First-principles data

HSE06 hybrid DFT gives Ba2Sb2O5 (space group Pnma, orthorhombic) a computed E_g of 3.4 eV.
r2SCAN meta-GGA predicts that La3InO6 (space group P21/c) (remark: without LO-TO splitting) has a highest-frequency Γ mode without LO–TO splitting of 584 cm^-1.